hydroxylated monoclinic ZrO2(-111), with 4.5 bridging OH per nm², reaction [C6H6N]* + Ru(tmm)(CO)3 → [C6H6N]Ru(tmm)(CO)2* + CO (Ru(tmm)(CO)3 = tricarbonyl(trimethylenemethane)ruthenium) at a full inhibitor layer of aniline (bound by aniline + OH* → C6H6N* + H2O; 2.3 per nm²), less one molecule per cell,, 1.33 nm² cell by HSE06-D3(BJ)//r2SCAN+rVV10 (remark: not checked against measurements) → reaction energy from the separated reactants to the adsorbed products 0.46 eV
CH3CH2O adsorbed on F-precovered Mo(110) with 10.7 F atoms per nm², lateral cell area: 1.12 nm² by rev-vdW-DF2 (remark: the layer has a lower arrangement that the search missed) → shortest O-Mo distance (adsorbate O, surface Mo) 2.10 angstrom, C–H bond distance in the adsorbate 1.10 angstrom, d_C–C of the adsorbed species 1.51 angstrom, C–O bond distance in the adsorbate 1.48 angstrom